First-principles data

## ordered AgInSe$_{0.5}$S$_{1.5}$ in C2, $\mathrm{N_{S}}$, 2b site (0, 0.25, 0.5), under growth conditions most favorable to the defect
r²SCAN+rVV10 with HSE06 band edges results
ΔH$_{f}$ (E$_{F}$ = E$_{VBM}$ + E$_{g}$/2): 3.51 eV

## AlYF$_{6}$ in Fm$\bar{3}$m, $\mathrm{O_{F}}$, under the most favorable growth conditions for the defect
r²SCAN with HSE06 band edges results
ΔH$_{f}$ (E$_{F}$ = E$_{VBM}$ + E$_{g}$/2): 1.98 eV

## SnBeAg$_{2}$Se$_{4}$ in I$\bar{4}$2m, $\mathrm{Cr_{Sn}}$, under the most favorable growth conditions for the defect
r²SCAN+rVV10 with HSE06 band edges results
remark: further charges may be stable
ΔH$_{f}$ (E$_{F}$ = E$_{VBM}$ + E$_{g}$/2): 1.17 eV

## PrOBr in P4/nmm, Br on O's site, in the growth that favours it most
r²SCAN+rVV10 with HSE06 band edges results
remark: further charges may be stable
ΔH$_{f}$ (E$_{F}$ = E$_{VBM}$ + E$_{g}$/2): 1.30 eV

## MoW$_{2}$Se$_{2}$S$_{4}$ in P$\bar{6}$m2, $\mathrm{W_{Mo}}$, under the most favorable growth conditions for the defect
r²SCAN+rVV10 with HSE06 band edges results
ΔH$_{f}$ (E$_{F}$ = E$_{VBM}$ + E$_{g}$/2): 0.02 eV

## triclinic Mo$_{2}$Ag$_{2}$O$_{7}$, $\mathrm{V_{Mo}}$, chemical potentials from equilibrium with the compound's decomposition products, position 2i, (x, y, z) = (0.33, 0.32, 0.75)
r²SCAN with HSE06 band edges results
remark: further charges may be stable
ΔH$_{f}$ (E$_{F}$ = E$_{VBM}$ + E$_{g}$/2): 3.71 eV

## Rb$_{2}$CdSe$_{2}$O$_{6}$ in R$\bar{3}$m, $\mathrm{O_{i}}$, under the most favorable growth conditions for the defect
r²SCAN with HSE06 band edges results
remark: further charges may be stable
ΔH$_{f}$ (E$_{F}$ = E$_{VBM}$ + E$_{g}$/2): 0.81 eV

## AgCuCdGeSe4 in I-4, Ag vacancy, in the growth that favours it most
r²SCAN+rVV10 with HSE06 band edges results
ΔH$_{f}$ (E$_{F}$ = E$_{VBM}$ + E$_{g}$/2): 0.34 eV

## GaLaSrO$_{4}$ in I4mm, $\mathrm{V_{La}}$, under the most favorable growth conditions for the defect
r²SCAN with HSE06 band edges results
ΔH$_{f}$ (E$_{F}$ = E$_{VBM}$ + E$_{g}$/2): 1.54 eV

## TiO$_{2}$-II, $\mathrm{V_{O}}$, under the most favorable growth conditions for the defect
r²SCAN with HSE06 band edges results
remark: further charges may be stable
ΔH$_{f}$ (E$_{F}$ = E$_{VBM}$ + E$_{g}$/2): -1.01 eV

## Hf$_{2}$ON$_{2}$ in I4/mmm, $\mathrm{Sm_{Hf}}$, under the most favorable growth conditions for the defect
r²SCAN with HSE06 band edges results
remark: further charges may be stable
ΔH$_{f}$ (E$_{F}$ = E$_{VBM}$ + E$_{g}$/2): 2.28 eV

## Al$_{2}$Ga$_{2}$As$_{2}$O$_{9}$ in Pbam, $\mathrm{V_{O}}$, 2c site at fractional coordinates (0, 0.5, 0), growth optimized for forming this defect
r²SCAN with HSE06 band edges results
ΔH$_{f}$ (E$_{F}$ = E$_{VBM}$ + E$_{g}$/2): 1.75 eV